Calculated properties

With PBEsol, we obtain for a neutral Sr vacancy (12-fold site) in Ba5Sr5Mg2 [C2/m] (36-atom cell, from the pure elements) an E_form of 1.00 eV.